Simulation summary

| crystal | symmetry | case | functional | remark | result |
|---|---|---|---|---|---|
| gas-phase reaction Si(CH3)3(NHSi(CH3)3) + SiH(OSiH3)3 → Si(CH3)3(Si(OSiH3)3) + Si(CH3)3(NH2) | - | second reactant: a molecular model of a hydride; surface modeled: silica | transition-state theory with Eckart tunneling on PW6B95-D3(BJ)//ωB97X-D3(BJ) | not checked against measurements | base-10 logarithm of the limiting high-pressure rate constant k$_{∞}$ in cm³ molecule⁻¹ s⁻¹ at 100 °C -46.5; base-10 logarithm of the limiting high-pressure rate constant k$_{∞}$ in cm³ molecule⁻¹ s⁻¹ at 200 °C -40.2; base-10 logarithm of the limiting high-pressure rate constant k$_{∞}$ in cm³ molecule⁻¹ s⁻¹ at 300 °C -36.1; base-10 logarithm of the limiting high-pressure rate constant k$_{∞}$ in cm³ molecule⁻¹ s⁻¹ at 400 °C -33.2 |
| reaction of Si(NH$_{2}$)$_{3}$-NH$_{2}$ (Si3N4 cluster model) with two HF in water to break the Si–N bond | - | microsolvated by 3 additional H2O, c(preassociated etchant) = 1 mol/L, associative path | LC-ωPBE-D3(BJ)/SMD//B3LYP-D4 | this method missed its lab check | Gibbs free energy of the product complex relative to the separated reactants at 25 °C -119.7 kJ/mol |
| a free-standing (100) film of 6 cation layers cut from polar orthorhombic (Pca21) Hf0.5Zr0.5O2 | - | polar axis c, Hf and Zr in alternate planes, with 4 H2O taken up on each face per 26 Å² cell | one-shot HSE06 on r²SCAN+rVV10 orbitals and geometries | this method missed its lab check; some molecules are loosely bound and turn easily; sensitive to the arrangement of H; the k-mesh can miss a band edge | ionization energy from the bulk VBM at the positive polar surface 6.28 eV; bulk-based ionization potential (IP) of the negative polar face 6.55 eV |
| MoOCl$_{4}$* + Si* → MoOCl$_{3}$* + SiCl* on Si-terminated tetragonal MoSi$_{2}$(112) | - | - | rev-vdW-DF2 | this method puts whole depositions too far uphill; the surface itself rearranges | reaction energy E$_{rxn}$, non-interacting separate adsorbates -0.77 eV |
| CF$_{2}$ on fluorinated α-Al$_{2}$O$_{3}$(0001) with 15.3 bridging F/nm² | - | molecular adsorbate, areal density 0.73 nm⁻² | ωB97M-V//r²SCAN+rVV10 | not checked against measurements | adsorption energy, defined as E(adsorbate/surface) − E(surface) − E(free adsorbate) -0.16 eV |
| Y silicate Y-O scission by H$_{2}$O$_{2}$(aq) (cluster model Y(OH)$_{2}$(H$_{2}$O)-OSi(OH)$_{3}$, no O-O scission) | - | plus 3 explicit H2O, etchant conc. 1 M, route beginning with attachment of the incoming group to the metal | ωB97M-V/SMD//B3LYP-D4 | this method missed its lab check; the metal has fewer neighbors than in many solids, so may react far more easily than its film; the metal may hold too few waters; ωB97M-V's barriers on metals are below measured ones; forms with a further bridge, which can be much lower, were left out | ΔE‡_elec(gas) contribution to ΔG‡ (25 °C) -34.2 kJ/mol; solvation contribution to the Gibbs free energy of activation (implicit solvent, 25 °C) 80.5 kJ/mol; zero-point energy contribution to the Gibbs free energy of activation at 25 °C -1.8 kJ/mol; thermal contribution to the activation enthalpy (excluding zero-point energy) at 25 °C -5.3 kJ/mol; entropic contribution (−TΔS‡) to the Gibbs free energy of activation at 25 °C 13.2 kJ/mol |
| ordered In$_{0.125}$Al$_{0.875}$N | Cm, monoclinic | Cr$_{\mathrm{Al}}$ defect, alloy with ordered site occupancy, 4b crystallographic site with 4 adjacent nitrogen atoms, 1.89 Å away on average | r²SCAN with HSE06 band edges | such peaks were too low in GaN; this method missed its lab check on levels | photoluminescence peak energy for radiative recombination of a valence-band hole with the defect in charge state 0 1.94 eV |
| BN | F-43m | Zn on B's site, charge -1 | r2SCAN | - | d(Zn–N) for the 4 closest N atoms 1.82 Å; spring constant along the Zn–N axis for each of the 4 nearest N atoms 18.6 eV/Å² |
| α-cristobalite SiO2(101) with 4.9 single silanols per nm² | - | surface O atom (bonded to Si, and to Al of the adsorbate; 0.3 Å below the adsorbate-free surface's top heavy atom) beside the adsorbed product of the step O-H* + AlCl3 → O-AlCl2* + HCl, coverage 0.61 per nm² | HSE06 ΔSCF on r²SCAN+rVV10 geometries | its lab check passed, but had no case like this; the product may have lower forms | O 1s binding energy (referenced to the vacuum level of the adsorbate-free surface, calibrated to one measured line) 537.08 eV; oxygen 1s core-electron binding energy shift (ΔCEBE) from the same level in the substrate -0.87 eV |
| gas-phase dissociative electron attachment e⁻ + (CH2SiH2)3 → C3H11Si3 (SMILES [CH]1[SiH2]C[SiH2]C[SiH2]1) + H⁻ | - | parent molecule: 1,3,5-trisilacyclohexane | B2GP-PLYP-D3(BJ)//ωB97X-D3(BJ) | not checked against measurements | thermodynamic threshold energy at 0 K 3.61 eV |
| the gas-phase reaction TaF4(NH2) → TaF3(NH2) + F | - | - | ωB97M-V//PBE0-D3(BJ) in PySCF | - | bond dissociation enthalpy, ΔH_298 601.5 kJ/mol |
| dissociation step *CH$_{2}$NH$_{2}$ → *CH$_{2}$ + *NH$_{2}$ on the (111) facet of Ni | - | - | rev-vdW-DF2 | - | d(C–N) at the transition state for the bond being cleaved 1.97 Å; rigid-slab imaginary frequency at the first-order saddle point, given as a positive number 465 cm⁻¹; net Bader charge of the adsorbate at the transition state -0.40 e; zero-point energy correction to the forward activation energy -0.15 eV |
| the gas-phase reaction HfCpCl3 + Si(OH)(CH3)(OSiH3)2 → Hf(OSi(CH3)(OSiH3)2)CpCl2 + HCl | - | second reactant: a molecular model of a silanol beside a methyl; surface modeled: a low-k organosilicate | ωB97X-D3(BJ) | - | Hf–O internuclear separation for the new bond in the first-listed product 1.93 Å; Mayer bond order of the new Hf-O bond in the first product 1.01; q$_{Hirshfeld}$(Hf) in product 1 0.64 e; newly formed H–Cl bond distance in product 2 1.28 Å; Mayer bond order (MBO) of the newly formed H–Cl bond in the second product 0.99 |
| Ge(111), with one Br on each top Ge atom | - | etch step (*Ge)2GeBr2 + HBr(g) → (*Ge)GeBr3 + *GeH (HBr breaking the Ge-Ge back bond; once the site has reacted with 1 Br2), 1.25 nm² cell | r²SCAN+rVV10 | not checked against measurements; an adsorbed atom starts beneath the surface; includes the strain of a crowded layer; other bonds change too | energy change from the separated reactants to the product -1.76 eV |
| electron-impact ion-pair formation from gas-phase CI$_{4}$ giving CI$_{3}$⁺ and I⁻ | - | - | ωB97M-V//ωB97X-D3(BJ) | not checked against measurements | thermodynamic threshold energy at 0 K 6.15 eV |
| MgSiO$_{3}$ in the amorphous state | - | reaction Mg-O + H2O → Mg-OH + H-O of one molecule with one Mg-O bond, at one 1.91 Å bond picked for a low transition state, with the attacked Mg bonded to 5 O, and the leaving O to 1 Si and 2 Mg at angles of 88° and 170° to the bond, with the molecule beside it, before it reacts | r²SCAN+rVV10 | a learned potential made the glass; other bonds change too | Mg–O distance (attacked atom to leaving atom) 1.90 Å; Mg–O distance (attacked atom to the molecule's O) 3.27 Å; r(O_mol···H_transferred) 1.00 Å; d(O_leaving–H_transferred) 2.47 Å |
| BHOC(CF3)(CHC(CF3)(O)) adsorbed on Ir(211) | - | - | RPBE//rev-vdW-DF2 | the same calculation in rev-vdW-DF2 missed its lab check | ΔE$_{f}$ (references: BH$_{3}$(g), H$_{2}$O(g), CH$_{4}$(g), HF(g), H$_{2}$(g)) 9.09 eV |
| Ca/Nb co-substituted Hf$_{0.5}$Zr$_{0.5}$O$_{2}$ (monoclinic, P21/c) with cation fractions of 6.25% and 12.5%, respectively | - | no applied stress, one SQS realization with cell contents Hf$_{13}$Zr$_{13}$Nb$_{4}$Ca$_{2}$O$_{64}$ | LDA | not checked against measurements | pseudocubic short-axis length 5.063 Å; b$_{pc}$ (a$_{pc}$ ≤ b$_{pc}$ ≤ c$_{pc}$) 5.159 Å; pseudocubic long-axis length 5.218 Å |
| amorphous HfSiO4 | - | reaction Si-O + H2 → Si-H + H-O of one molecule with one Si-O bond, at one 1.65 Å bond picked as typical, with the attacked Si bonded to 4 O, and the leaving O to 1 Si and 2 Hf at angles of 95° and 127° to the bond | rev-vdW-DF2 on r²SCAN+rVV10 geometries | barely checked against measurements; a learned potential made the glass; other bonds change too; probably about 0.2 eV too low, to judge by coupled cluster on molecules; the search is unsure in glasses with a metal; a higher saddle may lie on the way | reaction barrier measured from the free molecule and the empty glass 2.61 eV; activation energy E$_{a}$ from the lowest-energy pre-reaction state at the bond 2.64 eV |
| the gas-phase dissociation CFClI → CClI + F | - | - | CCSD(T)//ωB97X-D3(BJ) | not checked against measurements | bond dissociation energy at 0 K 4.16 eV |
| HNMe2 adsorbed on bare anatase TiO2(101) | - | molecular adsorbate, areal density 0.86 nm⁻² | rev-vdW-DF2//r²SCAN+rVV10 | - | adsorption energy, defined as E(adsorbate/surface) − E(surface) − E(free adsorbate) -1.35 eV |
| gas-phase ion-pair formation e⁻ + Si(nPr)Cl2 → Si(nPr)Cl⁺ + Cl⁻ + e⁻ | - | - | PBE0-D3(BJ)//ωB97X-D3(BJ) | not checked against measurements | thermodynamic threshold energy at 0 K 8.00 eV |
| Si(100)-(2×1), with one F on each dimer atom | - | etch step (*Si)GeF3 + HF(g) → *SiH + GeF4(g) (HF breaking the last Ge-Si back bond; once the site has reacted with 2 F2; Ge in place of the reacting Si atom), 1.18 nm² cell | transition-state theory on ωB97M-V//r²SCAN+rVV10 with a CCSD(T) cluster correction | r2SCAN+rVV10 missed its lab check on barriers | log10 of the rate per empty site in s⁻¹ for gas-phase reactant at 1 Torr crossing the barrier at 25 °C -31.7; log10 of the rate per empty site in s⁻¹ for gas-phase reactant at 1 Torr crossing the barrier at 250 °C -16.9; log10 of the rate per empty site in s⁻¹ for gas-phase reactant at 1 Torr crossing the barrier at 600 °C -8.9; log10 k$_{ads}$→TS (s⁻¹) at 25 °C, adsorbed state as reactant -26.7; log10 k$_{ads}$→TS (s⁻¹) at 250 °C, adsorbed state as reactant -9.9; log10 k$_{ads}$→TS (s⁻¹) at 600 °C, adsorbed state as reactant -0.9 |
| anatase TiO$_{2}$ supercell of 8 formula units with 1 Dy substituting for Ti and 1 F for O | - | Cm symmetry, lowest in energy of the configurations tested, zero-stress cell, axes as in ideal anatase (a ≤ b), single domain at constant strain and 0 K | PBEsol | the same calculation in r2SCAN+rVV10 missed its lab check; the anatase cell is probably only metastable; the cell is polar, so this may be a frozen ferroelectric's response | large-signal permittivity along b over ±1 MV/cm 120; induced dielectric polarization P$_{ind}$ (E ∥ b, 1 MV/cm) 10.56 μC/cm2; volumetric capacitive energy density at 1 MV cm⁻¹ along b 3.99 J/cm³ |
| Al(CH$_{3}$) on Al/Ni-terminated NiAl(110) at an initial Al adatom coverage of 12.8 × 10¹⁴ cm⁻² | - | A = 0.94 nm² | optB88-vdW//rev-vdW-DF2 | the same calculation in rev-vdW-DF2 missed its lab check on clean surfaces | formation energy referenced to solid Al and gas-phase CH$_{4}$ and H$_{2}$ -0.01 eV; adsorption energy relative to that on the clean surface (positive = destabilized) 0.37 eV |
| polar orthorhombic (Pca21) HfO2 with Y on 6.25% of the cation sites, Sc on 6.25% of the cation sites and compensating vacancies on 3.12% of the O sites | - | stress-free, one quasi-random Hf28Y2Sc2O62 cell, single domain, axis 1 the long one and 3 along the polarization as counted from fluorite | LDA | not checked against measurements | stress-form piezoelectric constant (e33) -1.13 C m⁻²; stress-form piezoelectric constant (e31) -0.57 C m⁻²; stress-form piezoelectric constant (e32) -1.15 C m⁻²; stress-form piezoelectric constant (e15) 0.04 C m⁻²; stress-form piezoelectric constant (e24) 0.69 C m⁻² |
| the gas-phase dissociation MoOCl⁺ → MoO⁺ + Cl | - | - | ωB97M-V//ωB97X-D3(BJ) | not checked against measurements; a ground state's spin is unsure | dissociation energy D_0 4.01 eV |
| gas-phase dissociative ionization e⁻ + SiMe(NMe2)2 → SiMe(NMe2) + NMe2⁺ + 2 e⁻ | - | - | ωB97M-V//ωB97X-D3(BJ) | not checked against measurements; a ground state's spin is unsure; the ion is taken intact, though it has a lower isomer | thermodynamic threshold energy at 0 K 10.92 eV |
| RuAl | Pm$\bar{3}$m, cubic | F at a vacancy trap on the Al sublattice, F coordination: 2 Al + 2 Ru, one Ru atom shifted from Ru site to Al site | r2SCAN | - | Bader charge on F -0.93 e; Bader atomic volume of fluorine 10.3 Å³ |
| gas-phase reaction Al(CH3CH(CH2)CH3)2I → Al(CH3CH(CH2)CH3)2 + I | - | - | optB88-vdW//PBE0-D3(BJ) | not checked against measurements | ΔH$_{r}$(T = 298 K) 347.7 kJ/mol |
| SiO$_{2}$/Si(001) | - | O atom (bonded to 2 Si at 1.61 to 1.64 Å with an angle of 152°; 2.1 Å from the defect's centre; 0.9 Å into the amorphous SiO2 from the interface) at an O vacancy (charge 0; 0.3 Å into the Si from the interface) in a stack | HSE06 ΔSCF | atoms' shifts narrowly missed their lab check; one small model of the interface | O 1s BE shift vs. the same atom without the defect -0.13 eV |
| an O vacancy near the interface of Al2O3 on cation-terminated In0.5Ga0.5As(001) | - | 2.0 Å into the amorphous Al2O3 from interface 1, the upper cation-terminated (001) face of In0.5Ga0.5As against Al2O3, total charge +1, reaction: H in the O vacancy → the vacancy + H on a nearby anion | HSE06 | one path at one site in one model; the reactants have a lower arrangement; the products have a lower arrangement; not checked against measurements | E$_{FS}$ − E$_{IS}$ 0.37 eV |